orthorhombic MnScGaS$_4$ (space group No. 74); HSE06; calculated band gap 0.66 eV
scheelite strontium tungstate (space group No. 88); HSE06; calculated min. direct gap 6.07 eV
stetindite (cerium(IV) silicate); r²SCAN; shear modulus 62 GPa; elastic modulus (E) 165 GPa
hexagonal AcIr$_3$Zn$_2$ (space group No. 191), (21-31) slab; r²SCAN; work function 4.00 eV
SrHfN2 (space group P4/nmm); r²SCAN; clamped-ion permittivity ε$_∞$ computed with the r2SCAN functional 6.00
orthorhombic CsTl$_4$Sb$_2$ (space group No. 65); r2SCAN+rVV10; heat of formation -0.17 eV/atom
orthorhombic YIrGe$_2$ (space group No. 71); r²SCAN; calculated density 9.34 g/cm³; ΔE vs. competing phases -29 meV per atom; cohesive energy (E$_{coh}$) 5.63 eV/atom; total DOS at the Fermi energy 0.29 per eV per atom
wurtzite magnesium selenide; r2SCAN+rVV10 (remark: without LO-TO splitting); top zone-centre optical mode 299 1/cm
CdIn2SnAs4 (space group I-42m), (102) surface; r2SCAN+rVV10; specific surface energy 0.70 J/m2
Na3ScF6 (space group P21/c); HSE06 with independent particles, at long wavelengths; zero-frequency IPA birefringence from the HSE06 band structure 0.005; independent-particle refractive index n(λ → ∞) from the HSE06 band structure 1.39 [measured: refractive index 1.368 (β, at 589 nm, in the basal plane)]
trigonal CdZn$_4$Te$_5$ (space group No. 156); r²SCAN; lattice thermal conductivity κ$_a$ at room temperature from r2SCAN BTE calculations 7.28 W/(m K); κ$_{lat}$,b (300 K, BTE, r2SCAN) 7.28 W/(m K); κ$_L$ along c at room temperature (r2SCAN-BTE) 4.50 W/(m K); thermal-conductivity-weighted median phonon mean free path at room temperature from r2SCAN BTE calculations 110.4 nm; isotopically pure average lattice thermal conductivity at room temperature (r2SCAN, BTE) 6.56 W/(m K); proportion of heat-carrying phonon scattering due to four-phonon interactions in an r2SCAN BTE calculation at room temperature 20.2 %
NbMn2Ni9 (space group P4/mmm); PBEsol; mean spin polarisation of the phonon-limited current 34 %; largest phonon-limited transport spin polarisation along any direction 35 %; absolute value of the average spin polarisation of the phonon-limited current 34 %; minimum eigenvalue of the electron-phonon resistivity tensor ρ$_e$-ph at room temperature 17.35 μΩ·cm
BaZnSiO4 (space group P63), (11-20) surface; r2SCAN+rVV10; specific surface energy 1.22 J/m2
Cd4SeS3 (space group Pmn21); r2SCAN+rVV10; magnetic moment 0.00 μB/atom
BaGa2Ge2O8 (space group P21/c); HSE06; calculated band gap 5.33 eV
monoclinic Mg$_2$ZnTe$_3$ (space group No. 9), temperature: 300, mass of: Mg, mass: 65.4; Boltzmann equation in r2SCAN, with Mg's mass set to 65.4; orientation-averaged phonon thermal conductivity at room temperature from the Boltzmann transport equation using r²SCAN and a modified mass for one element 9.99 W/(m K); maximum directional κ$_L$ at room temperature from the r2SCAN phonon Boltzmann transport equation with one element's mass modified 10.63 W/(m K); κ$_{lat}$ along the lowest-conductivity axis (T = 300 K, BTE, r²SCAN, mass of one atomic species changed) 9.54 W/(m K); κ$_L$,max/κ$_L$,min at room temperature (r²SCAN, BTE, mass of one element modified) 1.11; orientationally averaged lattice thermal conductivity κ$_l$ at room temperature with monoisotopic elements and mass substitution on one species (Peierls–Boltzmann equation, r2SCAN) 10.25 W/(m K); average phonon linewidth-to-frequency ratio at room temperature from the r2SCAN Boltzmann transport equation with the mass of one element modified 1.06 %
huanzalaite (magnesium tungstate), temperature: 300, grain: 20; PBEsol; phonon thermal conductivity κ$_{ph}$ in the best heat-conducting direction at room temperature (Boltzmann transport, PBEsol functional) 9.62 W/(m K); orientation-averaged κ$_{ph}$ at room temperature with all elements monoisotopic, from PBEsol Boltzmann transport 7.01 W/(m K); τ$_{4ph}$⁻¹/τ$_{tot}$⁻¹ of heat-carrying modes (300 K, BTE, PBEsol) 5.0 %; phonon mean free path at 50% cumulative lattice thermal conductivity at room temperature (BTE, PBEsol) 27.4 nm; κ$_{lat}$ (a axis, 300 K, PBEsol BTE) 6.37 W/(m K); b-axis lattice thermal conductivity κ$_{lat}$ at room temperature (PBEsol, phonon BTE) 4.90 W/(m K)
orthorhombic Sc$_4$S$_3$ (space group No. 65); r²SCAN; calculated density 3.42 g/cm³; ΔE vs. competing phases 10 meV per atom; cohesive energy (E$_{coh}$) 5.38 eV/atom; total DOS at the Fermi energy 0.47 per eV per atom
monoclinic Sm$_4$N$_2$S$_3$ (space group No. 12); r2SCAN with the gap of HSE06, with independent particles; imaginary refractive index k of the film at 193 nm 1.49; film refractive index at 193 nm 2.39
TlY5Te4 (space group I4/m), (130) surface; r²SCAN; specific surface energy 0.52 J/m2
tetragonal MnGaAl$_2$ (space group No. 139); r2SCAN, with independent particles; imaginary refractive index k of the film at 365 nm 3.68; film refractive index at 365 nm 2.81
CdAgF3 (space group Pnma); r2SCAN+rVV10; heat of formation -1.94 eV/atom
tetragonal gadolinium vanadate (space group No. 88); r²SCAN; thermal-conductivity-weighted median phonon mean free path at room temperature from r2SCAN BTE calculations 31.8 nm; proportion of heat-carrying phonon scattering due to four-phonon interactions in an r2SCAN BTE calculation at room temperature 3.2 %
wurtzite-derived Zn$_2$PN$_3$; r2SCAN, from the elastic constants; v$_L$ (polycrystal) 7.88 km/s; v$_t$ (polycrystal) 4.41 km/s; elastic Debye temperature 668 K